[rev-vdW-DF2] surface reaction PF(ads) → F(ads) + P(ads) on Rh(211): d(F–P) at the transition state for the bond being cleaved = 2.52 Å, imaginary frequency of the transition state (magnitude, rigid slab) = 80 1/cm, net adsorbate charge at the transition state from Bader analysis = -0.38 e, ZPVE correction to the forward barrier height = -0.03 eV